Simulation summary

compound  space group  case  method  remark  result
amorphous SiO2 with 4.1×10¹⁴ OH/cm²  -  reaction C3H9Si* + H2 → C3H10Si + H* at a full inhibitor layer of hexamethyldisilazane (bound by SiMe3(NHSiMe3) + H* → SiC3H9* + SiC3H11N; 2.8 per nm²), simulation cell cross-section 1.45 nm²  optB88-vdW//r2SCAN+rVV10  r2SCAN+rVV10 missed its lab check on layers' densities and losses; one patch of a glass that a learned potential made; the slab has a lower form  activation barrier (from the adsorbed state) 2.49 eV; transition-state energy (relative to the separated reactants) 2.44 eV; reaction energy (from the separated reactants to the adsorbed products) 0.81 eV; reaction energy (from the separated reactants to the separated products) 1.40 eV; desorption energy of the gaseous product 0.58 eV
β-silicon nitride  -  native nitrogen interstitial (N_i), charge 0, C1 but nearly Cs symmetry, atom: the defect's N, with 1 N and 2 Si as neighbours  r²SCAN  -  on-site force constant (stiffest axis, with all other atoms held) 74.6 eV/Å²; on-site force constant (middle axis, with all other atoms held) 25.2 eV/Å²; on-site force constant (softest axis, with all other atoms held) 5.77 eV/Å²
Ge(111) with one H on every top Ge atom after H→I exchange of 7.2 per nm²  -  removal of one surface atom as GeI2(g), 1.25 nm^2 surface supercell  r2SCAN+rVV10  not checked against measurements; an upper bound  removal energy (at the easiest site found, with any ligands taken from the surface) 3.60 eV
5-fold site on the ScF3(100) surface  -  reaction Sc* + PMe3(g) → Sc(PMe3)* at a top Sc atom (originally bonded to 5 F), 1.62 nm^2 surface supercell  RPBE//r2SCAN+rVV10  not checked against measurements  reaction energy of the ligand's uptake -0.74 eV
Co  Fm-3m  F trapped at a vacancy, ferromagnetic, vacancies in equilibrium, under 1 bar of F2, if no compound forms  r2SCAN on rescaled RPBE geometries  not checked against measurements; this functional tends to overestimate metals' moments  log10 of the solubility in F atoms per host atom (100 °C) -8.1; log10 of the solubility in F atoms per host atom (400 °C) -5.7; log10 of the solubility in F atoms per host atom (800 °C) -4.4
diamond cubic Si  Fd-3m  Er on Si's site, charge +1, Er relaxed off the site, no free-carrier scattering, 1e20 defects/cm³  r2SCAN + T-matrix and Boltzmann transport  this method missed its lab check on dopants that give free carriers; rough, as its electronic state depends on the k-points; sensitive to a small gap between the defect's levels  mean phonon-defect scattering rate from the mass change alone (1 THz) 0.84 ns⁻¹; mean phonon-defect scattering rate from the mass change alone (1.5 THz) 6.9 ns⁻¹; mean phonon-defect scattering rate from the mass change alone (2 THz) 57 ns⁻¹; mean phonon-defect scattering rate from the mass change alone (3 THz) 220 ns⁻¹; mean phonon-defect scattering rate from the mass change alone (4 THz) 80 ns⁻¹; mean phonon-defect scattering rate from the mass change alone (6 THz) 71 ns⁻¹
gaseous Ga(SiCl2F)F2  -  -  ωB97X-D3(BJ)  -  dipole moment 2.09 D
TiSi2 (titanium disilicide)  Fddd, #70  freestanding (001) thin film (t = 0.64 nm), lattice parameters ordered a < b < c, thickness 3 atomic layers, top face covered with an ordered layer of adsorbed chlorine at 5.1 atoms/nm², [100] transport at 300 K  PBEsol on rescaled r2SCAN geometries  not checked against measurements  ballistic conductance per width (Fermi level shifted by -0.2 eV) 2.97 G₀/nm; ballistic conductance per width (Fermi level shifted by -0.1 eV) 3.77 G₀/nm; ballistic conductance per width (Fermi level shifted by +0.1 eV) 5.18 G₀/nm; ballistic conductance per width (Fermi level shifted by +0.2 eV) 5.05 G₀/nm
Rh on W's site in amorphous Ni55W45  -  mean over sites  r²SCAN  not checked against measurements; a learned potential made the glass; only 1 site gave a value; sites were chosen for an easy hop of the host's atom  binding energy to a neighbouring W vacancy (positive if they attract) 0.12 eV; barrier to hop into a neighbouring W vacancy 0.58 eV
OsAl  Pm-3m, #221  B at a vacancy trap on the Os sublattice, 7 Os and 1 Al neighbouring B, after migration of one Al from its own sublattice to that of Os, energy to create the vacancy included, B supplied by B2H6 liberating H2, Os removed to a pure Os reservoir  r²SCAN  not checked against measurements  solution energy (without zero-point energy) 2.03 eV; solution energy (with zero-point energy) 1.64 eV
reaction Mo(N(CH3)2)* → Mo(CH3NCH2)* + H* on Si-terminated hexagonal MoSi2(10-11)  -  -  harmonic transition-state theory on RPBE//rev-vdW-DF2  the surface itself rearranges; the barrier may be too low, as DFT didn't follow the whole path  log10 of the forward rate constant in s⁻¹ (200 °C) 3.4; log10 of the forward rate constant in s⁻¹ (300 °C) 4.9; log10 of the forward rate constant in s⁻¹ (400 °C) 6.1; log10 of the backward rate constant in s⁻¹ (300 °C, per site at unit coverages) 8.6
amine-functionalized monoclinic HfO2(001) bearing 3.8 bridging NH2 and 3.8 bridging OH groups per square nanometer  -  C atom (in C6H18HfN3; bonded to 3 H and N; one of 6 alike) of the adsorbed product of the step N-H* + Hf(NMe2)4 → N-Hf(NMe2)3* + HNMe2, adsorption density 0.95 nm⁻²  r2SCAN on r2SCAN+rVV10 geometries  the surface is metastable, as it has a lower form; the product may have lower forms  Bader charge of C (ground state) 0.33 e; Bader charge of C (with the core hole, counting its charge) -0.75 e; adsorbate's gain of Bader electrons with the core hole (which overstates the charge transfer) 0.12; range of the initial-state C 1s shifts over the like atoms (highest less lowest) 0.41 eV
wurtzite AlN  P63mc  vacancy of Al next to a vacancy of N, in its lowest form at each charge  r²SCAN  not checked against measurements  relaxation volume (charge -1, Fermi level at the valence band top) 4.1 Å³; relaxation volume (charge -1, Fermi level at the conduction band bottom) -2.6 Å³; slope of the formation energy with tensile biaxial strain in the (001) plane (charge -1, Fermi level at the valence band top) -219 meV/%; slope of the formation energy with tensile strain under uniaxial stress along [100] (charge -1, Fermi level at the valence band top, minimum over orientations) -79 meV/%; slope of the formation energy with tensile strain under uniaxial stress along [100] (charge -1, Fermi level at the valence band top, maximum over orientations) -77 meV/%
interstitial F in a stack of amorphous HfO2 and amorphous SiO2 between TiN(001) electrodes with 1.7 more O per nm²  -  1.8 Å from the electrode's outer plane at interface 1 (with the amorphous HfO2), 8.6×10¹³ per cm²  HSE  one site in one model; includes a wider rearrangement of the stack; only its sign was checked against measurements  shift of the electron barrier (positive if the effective work function rises) -0.20 eV
Zn(C2H5)F(a) → Zn(C2H5)(a) + F(a) on the Rh(111) facet  -  -  harmonic transition-state theory on rev-vdW-DF2  this method missed its lab check on barriers  log10 of the forward rate constant in s⁻¹ (200 °C) 10.4; log10 of the forward rate constant in s⁻¹ (300 °C) 10.8; log10 of the forward rate constant in s⁻¹ (400 °C) 11.2; log10 of the backward rate constant in s⁻¹ (300 °C, per site at unit coverages) 12.0; log10 of the reaction probability per collision from the gas (300 °C) 0.0
a-InGaZnO4 (low density, 5.53 g/cc)  -  O atom (bonded to 1 In, 1 Ga and 2 Zn; 3.17 Å from the defect) at an O vacancy (charge 0; the missing O was bonded to 2 In, 1 Ga and 1 Zn; nearest metals Zn at 1.5 Å, Ga at 1.6 Å, In at 2.3 Å, In at 2.6 Å and Zn at 3.8 Å)  r²SCAN  such values missed their lab check; a learned potential made the glass  quadrupole coupling C_Q of ¹⁷O -4.09 MHz; field-gradient asymmetry η 0.36
Mo(110)/amorphous SiO2/Mo(110) with an excess of 1.8 O atoms nm⁻²  -  O atom (bonded to 1 Si at 1.65 Å and 3 Mo at 2.17 to 2.44 Å; 1.5 Å into the amorphous SiO2 from the electrode's outer plane) in a stack  r2SCAN ΔSCF  atoms' shifts narrowly missed their lab check; one small model of the interface; the stack has a lower, rebuilt form; the shift's zero is unsure by a few tenths of an eV  core-level O 1s binding-energy shift (relative to the mean line 3 to 5.5 Å from the metal in the amorphous SiO2) -0.75 eV
rhombohedral LAO  -  interstitial fluorine (F_i), lowest-energy structure on the migration pathway  HSE  rough, as the host's stress is far from linear; a rival form or path lies close; depends on the cell's size; not checked against measurements  lowest principal value of the elastic dipole (positive if it expands the crystal) (charge -1, Fermi level at the valence band top) 4.7 eV; middle principal value of the elastic dipole (positive if it expands the crystal) (charge -1, Fermi level at the valence band top) 7.1 eV; highest principal value of the elastic dipole (positive if it expands the crystal) (charge -1, Fermi level at the valence band top) 41.7 eV
thermal ALD of WSi2 on Si-terminated tetragonal WSi2(112) from W(C6H6)2, then SiH2I2  -  doses: 10 Pa for 2 s then 100 Pa for 10 s, with 5 s purges  a mean-field microkinetic model on rev-vdW-DF2 (worse than guessing on published processes)  this model missed its lab check; the model has no sink for the precursor's carbon, so any that stays limits growth; some by-products' volatility is assumed; saturation is unsure, as dense layers rebuild the surface; no growth of WSi2, with solid SiC favoured; that may be false, as this functional puts deposition too far uphill; the lack of growth may be false, as a ligand can't leave in the model  net Si growth per cycle (100 °C) 0.00 atoms/nm²; net W growth per cycle (100 °C) 0.00 atoms/nm²; net Si growth per cycle (200 °C) 0.00 atoms/nm²; net W growth per cycle (200 °C) 0.00 atoms/nm²
Hf2Pt3  I4/mmm, #139  relaxed using the r2SCAN functional  r2SCAN + spin-orbit coupling + Boltzmann transport with a constant mean free path  the same calculation in r2SCAN missed its lab check; the lattice has imaginary phonons at 295 K in one or more functionals; a component's sign depends on the scattering that is assumed  ordinary weak-field Hall coefficient at 295 K (negative if electron-like) (field along a) 0.814 ×10⁻¹⁰ m³/C; ordinary weak-field Hall coefficient at 295 K (negative if electron-like) (field along c) -0.097 ×10⁻¹⁰ m³/C; ordinary weak-field Hall coefficient at 295 K (negative if electron-like) (averaged over directions) 0.510 ×10⁻¹⁰ m³/C
alpha-gallium(III) oxide  -  tin at the gallium position (Sn_Ga), defects of charge +1 at 1×10²⁰ cm⁻³, no scattering by free electrons or holes, mean over crystal directions  HSE06 (partly with r2SCAN force constants) + T-matrix and Boltzmann transport  the same calculation in r2SCAN missed its lab check on dopants that give free carriers; the defect's scattering is probably a little low  lattice thermal conductivity at 200 K 23.5 W/(m K); lattice thermal conductivity at 400 K 10.3 W/(m K); lattice thermal conductivity at 600 K 6.79 W/(m K)
HfZrO4 (HZO)  Pc, #7  interstitial nitrogen (N_i), polar orthorhombic phase, Hf and Zr in alternate (001) planes, charge -1, at a 3-fold site of O, C1 symmetry, atom: the defect's N, with 1 O, 2 Zr and 1 Hf as neighbours  r²SCAN  -  on-site force constant (stiffest axis, with all other atoms held) 26.3 eV/Å²; on-site force constant (middle axis, with all other atoms held) 20.1 eV/Å²; on-site force constant (softest axis, with all other atoms held) 12.1 eV/Å²
a single Ir adatom on Ir(111) with Ga in a quarter of its top layer  -  -  transition-state theory on PBEsol with r2SCAN+rVV10's prefactor  not checked against measurements; the added element's arrangement is assumed  rate per path of hopping in the easiest direction (25 °C) 1.5e+06 s⁻¹; rate per path of hopping in the easiest direction (100 °C) 2.8e+07 s⁻¹; rate per path of hopping in the easiest direction (250 °C) 7.9e+08 s⁻¹; rate per path of hopping in the easiest direction (400 °C) 5e+09 s⁻¹
adsorbate-free W (110) facet  -  surface W atom (bonded to 10 W, and to C and O of the adsorbate; 0.1 Å above the adsorbate-free surface's top heavy atom; one of 3 alike) beside the adsorbed product of the step Ru(dmbd)(CO)3 → Ru(dmbd)(CO)2* + CO* (dmbd = 2,3-dimethylbutadiene), adsorption density 0.88 nm⁻²  PBEsol ΔSCF on r2SCAN+rVV10 geometries  its lab check passed, but had no case like this; the product may have lower forms  core-level W 4f7/2 binding energy (from the Fermi level, calibrated to one measured line) 31.33 eV; core-level W 4f7/2 binding-energy shift (relative to the substrate's own line) -0.06 eV